crystal; case; theory; remark; result
a-In-Ga-O (cation ratio In:Ga = 1:2); "Ga atom (bonded to 5 O; 2.62 Å from the defect) at interstitial H (charge +1; as a hydroxyl; nearest metals Ga at 2.4 Å, Ga at 2.5 Å, In at 2.5 Å, Ga at 2.6 Å and In at 2.8 Å)"; r²SCAN; "such values missed their lab check; a learned potential made the glass"; "quadrupole coupling C_Q of ⁷¹Ga -8.5 MHz; field-gradient asymmetry η 0.57"
amorphous In-Ga oxide (In:Ga = 1:5); "Ga atom (bonded to 4 O; 3.41 Å from the defect) at an O vacancy with two H 3.9 and 4.1 Å away (charge 0; as two H on metals; the missing O was bonded to 3 Ga; the metals nearest to the vacant site are Ga at 2.1 Å, Ga at 2.1 Å, Ga at 2.8 Å, Ga at 2.9 Å and Ga at 2.9 Å)"; r²SCAN; "such values missed their lab check; a learned potential made the glass; includes a lasting rearrangement of the glass"; "quadrupole coupling C_Q of ⁷¹Ga -23.4 MHz; field-gradient asymmetry η 0.40"
a-Ga-Zn-O (cation ratio Ga:Zn = 2:1); "Ga atom (with a share of the trapped electrons; neighbours O at 1.90, 1.92 and 1.94 Å; nearest metal Zn at 2.35 Å; 1.39 Å from the defect) at an O vacancy with one H 4.1 Å away (charge -1; as H on metal; the missing O was bonded to 2 Ga and 1 Zn; the metals nearest to the vacant site are Zn at 1.3 Å, Ga at 1.4 Å, Ga at 2.5 Å, Ga at 3.3 Å and Ga at 3.7 Å)"; LAK on r²SCAN geometries; "such values missed their lab check; a learned potential made the glass; metals trap two of the electrons; includes a lasting rearrangement of the glass"; "quadrupole coupling C_Q of ⁷¹Ga -27.6 MHz; field-gradient asymmetry η 0.11"
a-Ga-Zn-O (cation ratio Ga:Zn = 1:1); "Ga atom (bonded to 5 O; 3.02 Å from the defect) at interstitial H (charge +1; as a hydroxyl; nearest metals Zn at 2.4 Å, Zn at 2.5 Å, Zn at 2.5 Å, Ga at 3.0 Å and Zn at 3.0 Å)"; LAK on r²SCAN geometries; "such values missed their lab check; a learned potential made the glass; the sign means little, as η is near 1"; quadrupole coupling C_Q of ⁷¹Ga 7.2 MHz
underdense amorphous InGaZnO₄ of density 5.24 g/cm³; "Ga atom (bonded to 4 O; 3.86 Å from the defect) at an O vacancy (charge 0; the missing O was bonded to 2 Ga and 1 Zn; nearest metals Ga at 1.3 Å, Ga at 1.5 Å, Zn at 3.1 Å, Ga at 3.9 Å and In at 3.9 Å)"; LAK on r²SCAN geometries; "such values missed their lab check; a learned potential made the glass"; quadrupole coupling C_Q of ⁷¹Ga -8.0 MHz
amorphous In-Ga-Zn-O (In:Ga:Zn = 3:2:1); "Ga atom (bonded to 4 O; 3.48 Å from the defect) at an O vacancy holding one H (charge -1; as H on metal; the missing O was bonded to 4 In; nearest metals In at 1.9 Å, In at 2.1 Å, In at 2.4 Å, In at 2.9 Å and Ga at 3.5 Å)"; HSE06 on r²SCAN geometries; "such values missed their lab check; a learned potential made the glass; it may ionize in a larger cell; metals trap two of the electrons, and in HSE06 such forms are almost never as stable as charge +1"; quadrupole coupling C_Q of ⁷¹Ga 22.7 MHz
a-In-Ga-O (cation ratio In:Ga = 1:1); "Ga atom (bonded to 5 O; 3.61 Å from the defect) at an O vacancy holding one H (charge -1; as H on metal; the missing O was bonded to 2 In and 2 Ga; nearest metals Ga at 1.9 Å, In at 2.1 Å, In at 2.2 Å, Ga at 2.3 Å and Ga at 3.6 Å)"; HSE06 on r²SCAN geometries; "such values missed their lab check; a learned potential made the glass; metals trap two of the electrons, and in HSE06 such forms are almost never as stable as charge +1"; quadrupole coupling C_Q of ⁷¹Ga 18.7 MHz
amorphous In-Ga-Zn oxide (In:Ga:Zn = 2:3:1); Ga atom (bonded to 4 O at 1.86 to 1.90 Å), defect-free, quenched sample 3; r²SCAN with semicore states; "such values missed their lab check; a learned potential made the glass"; quadrupole coupling C_Q of ⁷¹Ga -12.8 MHz
amorphous In-Ga oxide (In:Ga = 2:1); "Ga atom (bonded to 5 O; 3.11 Å from the defect) at interstitial H (charge -1; as H on metal; nearest metals In at 1.8 Å, In at 1.8 Å, Ga at 3.0 Å, Ga at 3.1 Å and In at 3.3 Å)"; HSE06 on r²SCAN geometries; "such values missed their lab check; a learned potential made the glass; usually not the lowest form at this charge"; quadrupole coupling C_Q of ⁷¹Ga 25.6 MHz
amorphous In-Ga-Zn oxide (In:Ga:Zn = 1:2:1); Ga atom (bonded to 4 O at 1.80 to 1.94 Å), defect-free, quenched sample 6; LAK on r²SCAN geometries; "such values missed their lab check; a learned potential made the glass"; quadrupole coupling C_Q of ⁷¹Ga -21.4 MHz
amorphous In-Ga-Zn oxide (In:Ga:Zn = 1:4:1); "Ga atom (bonded to 4 O; 2.64 Å from the defect) at an O vacancy holding two H (charge +2; as one H on metal and a hydroxyl; the missing O was bonded to 2 Ga and 1 Zn; nearest metals Ga at 1.9 Å, Ga at 2.2 Å, Zn at 2.6 Å, Ga at 3.0 Å and Ga at 3.6 Å)"; LAK on r²SCAN geometries; "such values missed their lab check; a learned potential made the glass"; quadrupole coupling C_Q of ⁷¹Ga 11.5 MHz
amorphous In-Ga-Zn-O (In:Ga:Zn = 2:1:3); "Ga atom (bonded to 4 O; to 5 O without the defect; 2.95 Å from the defect) at interstitial H (charge -1; as a hydroxyl; nearest metals Zn at 2.5 Å, Zn at 2.6 Å, In at 2.8 Å, Ga at 3.0 Å and In at 3.2 Å)"; LAK on r²SCAN geometries; "such values missed their lab check; a learned potential made the glass; it may ionize in a larger cell; metals trap two of the electrons, and in HSE06 such forms are almost never as stable as charge +1; includes a lasting rearrangement of the glass"; quadrupole coupling C_Q of ⁷¹Ga 18.7 MHz
amorphous Ga-Zn oxide (Ga:Zn = 1:2); Ga atom (bonded to 4 O at 1.84 to 1.92 Å), defect-free, quenched sample 3; LAK on r²SCAN geometries; "such values missed their lab check; a learned potential made the glass"; quadrupole coupling C_Q of ⁷¹Ga 13.0 MHz
a-Ga-Zn-O (cation ratio Ga:Zn = 5:1); "Ga atom (with a share of the trapped electrons; neighbours O at 1.90, 1.93 and 2.05 Å; nearest metal Ga at 2.49 Å; 1.74 Å from the defect) at an O vacancy (charge 0; the missing O was bonded to 3 Ga; nearest metals Ga at 1.5 Å, Ga at 1.7 Å, Ga at 2.4 Å, Ga at 3.1 Å and Ga at 3.4 Å)"; LAK on r²SCAN geometries; "such values missed their lab check; a learned potential made the glass"; "quadrupole coupling C_Q of ⁷¹Ga -37.0 MHz; field-gradient asymmetry η 0.52"
amorphous In-Ga-Zn-O (In:Ga:Zn = 1:3:2); Ga atom (bonded to 4 O at 1.81 to 1.90 Å), no defects, quench #6; r²SCAN with semicore states; "such values missed their lab check; a learned potential made the glass"; quadrupole coupling C_Q of ⁷¹Ga 25.0 MHz
amorphous In-Ga-Zn oxide (In:Ga:Zn = 1:3:6); Ga atom (bonded to 4 O at 1.81 to 1.90 Å), defect-free, quenched sample 7; LAK on r²SCAN geometries; "such values missed their lab check; a learned potential made the glass; the sign means little, as η is near 1"; quadrupole coupling C_Q of ⁷¹Ga -12.3 MHz
amorphous In-Ga-Zn-O (In:Ga:Zn = 2:1:2); "Ga atom (bonded to 5 O; 3.34 Å from the defect) at interstitial H (charge -1; as H on metal; nearest metals Zn at 1.6 Å, Ga at 1.8 Å, In at 2.8 Å, In at 3.1 Å and In at 3.3 Å)"; HSE06 on r²SCAN geometries; "such values missed their lab check; a learned potential made the glass; usually not the lowest form at this charge"; quadrupole coupling C_Q of ⁷¹Ga -17.1 MHz
amorphous form of Ga₂O₃; "Ga atom (bonded to 4 O; 3.40 Å from the defect) at interstitial H (charge +1; as a hydroxyl; nearest metals Ga at 2.5 Å, Ga at 2.5 Å, Ga at 2.8 Å, Ga at 2.9 Å and Ga at 3.2 Å)"; r²SCAN; "such values missed their lab check; a learned potential made the glass; includes a lasting rearrangement of the glass"; "quadrupole coupling C_Q of ⁷¹Ga -17.3 MHz; field-gradient asymmetry η 0.52"